Simulation summary

| compound | symmetry | case | method | remark | isotropic hyperfine interaction with the ²⁹Si nucleus [MHz] | anisotropic ²⁹Si hyperfine constant b (A∥ = a + 2b) [MHz] |
|---|---|---|---|---|---|---|
| Si-I | - | substitutional Al impurity neighboring a Cr interstitial defect, charge 0, spin 5/2, about C3v symmetry, nucleus: Si with 4 Si at 2.36 Å, 4.53 Å from the atom with the most spin, mean of 3 alike | DD-PBE0 on HSE06 geometries | the isotropic part lacks core polarization | -3.34 | -0.18 |
| α-quartz SiO2 | P3221 | interstitial Pt, charge +1, spin 1/2, about C2 symmetry, nucleus: Si with 4 O at 1.59 to 1.67 Å, 2.78 Å from the atom with the most spin, mean of 2 alike | DD-PBE0 on HSE06 geometries | the isotropic part lacks core polarization | 2.85 | -0.47 |
| 4H-SiC | P63mc | Ge on Si's site next to interstitial H, 4H polytype, charge 0, spin 1/2, on the quasi-cubic site of Si, about Cs symmetry, nucleus: Si with 4 C at 1.89 to 1.91 Å and 1 H at 1.93 Å, 1.93 Å from the atom with the most spin | PBEsol on HSE06 geometries | this charge is never the stable one; the isotropic part lacks core polarization | -39.0 | 0.14 |
| β-Si3N4 | P6_3/m, #176 | Au interstitial defect, charge 0, spin 1/2, about C3h symmetry, nucleus: Si with 4 N at 1.73 to 1.77 Å, 2.7 Å from the atom with the most spin, mean of 3 alike | HSE06 | the isotropic part lacks core polarization | 3.40 | -0.64 |
| sinoite (Si2N2O) | - | Si-site vacancy, charge +1, spin 1/2, about C1 symmetry, nucleus: Si with 1 O at 1.62 Å and 3 N at 1.72 to 1.73 Å, 4.3 Å from the atom with the most spin | PBEsol on HSE06 geometries | the state is in doubt; the isotropic part lacks core polarization | 2.21 | -0.14 |